Computed values

hexagonal RbMnCl3 (space group P63/mmc) was studied in r2SCAN+U+rVV10, where its electrons per atom (filled shells, Rb 4p) equals 6.0, its band centre from the valence band top (filled shells, Rb 4p) equals -9.26 eV, its electrons per atom (filled shells, Mn 3d) equals 5.2, its band centre from the valence band top (filled shells, Mn 3d) equals -2.58 eV, its electrons per atom (filled shells, Cl 3p) equals 5.7 and its band centre from the valence band top (filled shells, Cl 3p) equals -2.06 eV. Within DFT (r2SCAN), tetragonal Y2Au4ZnAl3 (space group P-4m2) is found to have an electrons per atom (filled shells, Y 4d) of 2.1, a band centre from the Fermi level (filled shells, Y 4d) of -2.24 eV, an electrons per atom (filled shells, Au 5d) of 9.6, a band centre from the Fermi level (filled shells, Au 5d) of -5.47 eV, an electrons per atom (filled shells, Zn 3d) of 10 and a band centre from the Fermi level (filled shells, Zn 3d) of -7.41 eV. cubic Nb6PtAg (space group Pm-3) was studied in DFT (r2SCAN), where its electrons per atom (filled shells, Nb 4d) equals 4.3, its band centre from the Fermi level (filled shells, Nb 4d) equals -2.13 eV, its electrons per atom (filled shells, Pt 5d) equals 8.7, its band centre from the Fermi level (filled shells, Pt 5d) equals -4.42 eV, its electrons per atom (filled shells, Ag 4d) equals 9.6 and its band centre from the Fermi level (filled shells, Ag 4d) equals -5.69 eV. Within r2SCAN+rVV10, orthorhombic LaTeBr (space group Pnma) is found to have an electrons per atom (filled shells, La 5d) of 1.8, an electrons per atom (filled shells, La 4f) of 0.2, a band centre from the valence band top (filled shells, La 4f) of -1.81 eV, an electrons per atom (filled shells, Te 5s) of 1.7, a band centre from the valence band top (filled shells, Te 5s) of -10.18 eV and an electrons per atom (filled shells, Te 5p) of 4.6. orthorhombic CaMgGa2 (space group Pnma) was studied in DFT (r2SCAN), where its electrons per atom (filled shells, Ga 4s) equals 1.3, its band centre from the Fermi level (filled shells, Ga 4s) equals -6.32 eV, its electrons per atom (filled shells, Ga 4p) equals 3.0 and its band centre from the Fermi level (filled shells, Ga 4p) equals -2.17 eV. monoclinic MgCoGa2 (space group P21/c) was studied in DFT (r2SCAN), where its electrons per atom (filled shells, Co 3d) equals 8.1, its band centre from the Fermi level (filled shells, Co 3d) equals -1.61 eV, its electrons per atom (filled shells, Ga 4s) equals 1.2, its band centre from the Fermi level (filled shells, Ga 4s) equals -6.82 eV, its electrons per atom (filled shells, Ga 4p) equals 2.5 and its band centre from the Fermi level (filled shells, Ga 4p) equals -3.74 eV. monoclinic BaVF5 (space group C2/c) was studied in r2SCAN+U, where its electrons per atom (filled shells, Ba 5p) equals 5.9, its band centre from the valence band top (filled shells, Ba 5p) equals -11.56 eV, its electrons per atom (filled shells, V 3d) equals 2.9, its band centre from the valence band top (filled shells, V 3d) equals -2.32 eV, its electrons per atom (filled shells, F 2p) equals 5.7 and its band centre from the valence band top (filled shells, F 2p) equals -4.57 eV. Within r2SCAN+rVV10, monoclinic C2H12FFeN6O8S2 (space group C2/c) is found to have an electrons per atom (filled shells, N 2p) of 4.2, a band centre from the valence band top (filled shells, N 2p) of -4.77 eV, an electrons per atom (filled shells, H 1s) of 0.5, a band centre from the valence band top (filled shells, H 1s) of -7.31 eV, an electrons per atom (filled shells, S 3p) of 1.2 and a band centre from the valence band top (filled shells, S 3p) of -6.28 eV. Within DFT (r2SCAN), monoclinic Co3Ni2Ir3 (space group C2/m) is found to have an electrons per atom (filled shells, Co 3d) of 7.7, a band centre from the Fermi level (filled shells, Co 3d) of -2.84 eV, an electrons per atom (filled shells, Ni 3d) of 8.8, a band centre from the Fermi level (filled shells, Ni 3d) of -2.25 eV, an electrons per atom (filled shells, Ir 5d) of 8.0 and a band centre from the Fermi level (filled shells, Ir 5d) of -3.56 eV. AcBeThN3 (space group P21/m) was studied in DFT (r2SCAN), where its electrons per atom (filled shells, Th 5f) equals 0.7, its band centre from the valence band top (filled shells, Th 5f) equals -1.38 eV, its electrons per atom (filled shells, N 2p) equals 4.0 and its band centre from the valence band top (filled shells, N 2p) equals -1.85 eV. monoclinic FeSnF4 (space group C2/c) was studied in r2SCAN+U, where its electrons per atom (filled shells, F 2p) equals 5.7 and its band centre from the valence band top (filled shells, F 2p) equals -5.54 eV. Within DFT (r2SCAN), hexagonal Ce8CoGa3 (space group P63mc) is found to have an electrons per atom (filled shells, Ga 4s) of 1.1, a band centre from the Fermi level (filled shells, Ga 4s) of -5.96 eV, an electrons per atom (filled shells, Ga 4p) of 2.0 and a band centre from the Fermi level (filled shells, Ga 4p) of -1.44 eV.